Computed values

## trigonal Cl9 Cs3 Eu2 (P3̄m1)
PBEsol results
f-electron excitation energy to the unoccupied bands in the Hubbard-I approximation: 8.3 eV

## orthorhombic Cs1 Eu1 F6 Mg1 (Imma)
PBEsol results
f-electron excitation energy to the unoccupied bands in the Hubbard-I approximation: 9.1 eV

## orthorhombic Cs1 Eu1 F7 Sc1 (Cmcm)
PBEsol results
f-electron excitation energy to the unoccupied bands in the Hubbard-I approximation: 9.2 eV

## Cs3Eu2F9 (P-3m1)
PBEsol results
f-electron excitation energy to the unoccupied bands in the Hubbard-I approximation: 8.8 eV